DFT results

- Fe2Ir5Ni2, (001) film, about 11 Å thick (on the ordered crystal's own axes), with Ru for the outermost Fe: rev-vdW-DF2 density of states within about 0.2 eV of the Fermi level 1.310 states/eV per atom, spin polarisation near the Fermi level 2.01 %, largest spin moment on one atom 2.273 μB